crystal & space group & case & functional & result \\
\hline
BaMnP$_{2}$S$_{8}$(10-10) & P-3 & film thickness 10.0 Å & r²SCAN+rVV10 & surface energy σ 0.59 J m-2 \\
TiWSi & Pnma & - & HSE06 & near-Fermi-level density of states (DOS, window half-width ≈ 0.4 eV) 0.352 states/eV per atom \\